Computed values

DFT-PBEsol predicts that gallium(III) antimonide (GaSb) in P3m1, no. 156 has a theoretical gap between the highest occupied and lowest unoccupied levels of 0.000 eV.
rev-vdW-DF2 gives a sheet of boron monophosphide (BP) in P6_3/mmc, no. 194 (layer count 5) a mean nearest-neighbour distance of 1.853 angstrom, an out-of-plane distance between the outermost atoms of 14.31 angstrom and a mean spacing of neighbouring layers of 3.577 angstrom.
DFT-PBEsol predicts that ZnCdMg6O8 in P2/m, no. 10 has a static k value of 14.5.
DFT-PBEsol predicts that the (11-20) surface of CuPt-ordered AlGaAs2 in R3m, no. 160 (8.0 Å slab) has a surface energy of 0.74 J/m2.
DFT-PBE predicts that zinc incorporated on the silver sublattice in chalcopyrite silver gallium ditelluride (substituted fraction x = 1/8) (remark: doubtful: it includes the strain energy of another functional's geometry) has a substitution energy E_sub of 0.25 eV.
DFT-PBE predicts that a sheet of TiZnO2Cl2 (remark: doubtful) has an ionization potential (IP) of 7.52 eV.
HSE06@PBE predicts that the (110) surface of Ge2N2O in Cmc2_1, no. 36 (14.8 Å slab) has an ionization potential (IP) of 7.54 eV.
DFT-PBEsol predicts that a neutral phosphorus-site vacancy in GaInAlPSb2 in P2_1, no. 4 (24-atom cell, μi = μi(pure element)) has a ΔEf of 2.55 eV.